DFT results

* yttrium gallium aluminum nitride Y2GaAlN4 (No. 12), on the lattice of Y2ScAlN4: revTPSS calculated direct band gap 1.578 eV
* FeRh2Al4 (I4/mmm): DFT (PBEsol) bulk modulus K 171 GPa
* Al3Sc2SiGe (No. 2), +4.5% biaxial strain in the (001) plane: PET-OMat-S (machine-learned potential) strain energy 34.91 meV/atom, half-trace of the in-plane stress tensor (compression negative) 6.364 GPa
* NiPt2Cu3 intermetallic (No. 47): EAM (force field) average volume per atom 12 Å3/atom